Simulation summary

W((CH3)3CN)2(N(CH3)2) adsorbed on Si-terminated tetragonal WSi2(112) was studied in rev-vdW-DF2, where its net Bader charge of the adsorbate equals -0.83 e, its adsorption-induced work function change at a coverage of one adsorbate per 1.66 nm² equals -1.12 eV and its upper end of the adsorbate's harmonic vibrational spectrum equals 3063 cm-1.
Within rev-vdW-DF2, NCCN* on Ir(211) is found to have a net Bader charge of the adsorbate of -0.89 e, an adsorption-induced work function change at a coverage of one adsorbate per 1.09 nm² of 0.74 eV and an upper end of the adsorbate's harmonic vibrational spectrum of 2191 cm-1.
Within r2SCAN+rVV10, SiH4 adsorbed on α-quartz SiO2(10-10) with 7.6 vicinal silanols per nm² (coverage 0.76 per nm², intact) is found to have a net Bader charge of the adsorbate of 0.01 e and a vacuum-level change caused by the adsorbate of -0.01 eV.
Ti(CH3)(NH2)Cp2 adsorbed on N/Ti-terminated TiN(100) was studied in rev-vdW-DF2, where its net Bader charge of the adsorbate equals -0.25 e, its adsorption-induced work function change at a coverage of one adsorbate per 1.34 nm² equals -0.43 eV and its upper end of the adsorbate's harmonic vibrational spectrum equals 3424 cm-1.
NMe3 adsorbed on bare RuO2(110) (molecularly adsorbed at 0.85 per nm²) was studied in r2SCAN+rVV10 (remark: the slab's magnetism is unchecked; the slab's magnetism is probably much exaggerated), where its net Bader charge of the adsorbate equals 0.22 e, its ΔΦ_ads equals -0.89 eV and its size of the Hirshfeld-partitioned spin moment on the adsorbed species equals 0.00 μ_B.
Within r2SCAN+rVV10, propene adsorbed on bare Cu(111) (molecularly adsorbed at 1.14 per nm²) is found to have a net Bader charge of the adsorbate of -0.01 e and a ΔΦ_ads of -0.89 eV.
Mo((CH3)3CN) adsorbed on Si-terminated hexagonal MoSi2(10-11) was studied in rev-vdW-DF2, where its net Bader charge of the adsorbate equals -1.06 e, its adsorption-induced work function change at a coverage of one adsorbate per 1.07 nm² equals -1.39 eV and its upper end of the adsorbate's harmonic vibrational spectrum equals 3008 cm-1.
Mo(CO)6 on amorphous HfO2 with 6.7 OH/nm² (molecularly adsorbed at 0.84 per nm²) was studied in r2SCAN+rVV10 (remark: one small patch, and a learned potential made the glass), where its net Bader charge of the adsorbate equals -0.03 e and its vacuum-level change caused by the adsorbate equals -0.02 eV.